Simulation summary

crystal, system, functional, frequency of the lowest Γ-point optical mode (negative values denote imaginary frequencies) [cm⁻¹]
spinel MnIn2O4, "+1.5% biaxial strain in (001), no Poisson relaxation", PET-OMat-S (machine-learned potential), 78.57